DFT results

SnZn₄Se₅ (I-4m2, #119)
functional: DFT-r2SCAN
orientationally averaged effective hole mass (harmonic average): 0.834 m₀

Mn2Fe4PtNi5 (Pmm2)
functional: PET-OMat-S (machine-learned potential)
E_form: -0.07 eV per atom